First-principles data

UIr2Be2 in I4/mmm was studied in the learned potential PET-OMATPES, at its own relaxed structure and not DFT's, where its volume, as a learned potential alone relaxes it equals 14.76 Å³ per atom, its formation energy, as a learned potential alone relaxes it equals -0.665 eV per atom and its energy above rivals, as a learned potential alone relaxes it equals 5 meV per atom.
MnNiAs in #186 was studied in a learned potential, which relaxed it where DFT didn't, where its volume, as a learned potential alone relaxes it equals 14.08 Å³ per atom, its formation energy, as a learned potential alone relaxes it equals -0.354 eV per atom and its energy above rivals, as a learned potential alone relaxes it equals 57 meV per atom.
Pb3Ti2V2O12 in #139 was studied in a learned potential, which relaxed it where DFT didn't, where its volume, as a learned potential alone relaxes it equals 13.07 Å³ per atom, its formation energy, as a learned potential alone relaxes it equals -2.225 eV per atom and its energy above rivals, as a learned potential alone relaxes it equals 121 meV per atom.
K4PbO4 in #2 was studied in the learned potential PET-MAD, at its own relaxed structure and not DFT's, where its volume, as a learned potential alone relaxes it equals 20.85 Å³ per atom, its formation energy, as a learned potential alone relaxes it equals -1.422 eV per atom and its energy above rivals, as a learned potential alone relaxes it equals -58 meV per atom.